[r²SCAN+U] triclinic Ni₂MoO₆ (space group P1, #1): E_f = -1.39 eV/atom
[r²SCAN] tetragonal ordered Sn₀.₂₅Ge₀.₅Si₀.₂₅ (space group I4̄2d, #122): E_f = 0.04 eV/atom
[r²SCAN+rVV10] orthorhombic ordered In₀.₅Al₀.₅Bi (space group Pccm, #49): E_f = 0.05 eV/atom
[GGA-PBEsol] Ti2V5Al (space group P4/mmm): E_f = 0.02 eV/atom